{"formula": "La2ScSn2", "sg": "Immm", "xc": "r2SCAN+SOC", "V/N [Å³/atom]": 30.7}
{"formula": "rhombohedral ordered Pd3Te1.5Se0.5", "sg": "R3", "xc": "MS1", "V/N [Å³/atom]": 20.3}
{"formula": "trigonal Al3AsNP", "sg": "P3m1", "case": "at p = 16 GPa", "xc": "MACE-MPA-0 (machine-learned potential)", "V/N [Å³/atom]": 15.5}
{"formula": "monoclinic IO2SbZn", "sg": "P21/m", "xc": "r2SCAN", "remark": "doubtful: it relaxed to a cell whose proportions differ from the given one's by over 8%", "V/N [Å³/atom]": 21.9}
{"formula": "orthorhombic ordered Ta0.5Nb0.5As0.5P0.5", "sg": "Pmm2", "case": "(001) plane strained biaxially by -3%", "xc": "r2SCAN-L", "V/N [Å³/atom]": 16.3}
{"formula": "orthorhombic FeHfRuSi", "sg": "Imm2", "xc": "TM", "V/N [Å³/atom]": 13.5}
{"formula": "rhombohedral LaLiS2", "sg": "R3m", "xc": "PET-MAD-S 1.6 (machine-learned potential)", "V/N [Å³/atom]": 24.8}
{"formula": "rhombohedral InPd5", "sg": "R32", "xc": "PET-OMat-S (machine-learned potential)", "V/N [Å³/atom]": 16.1}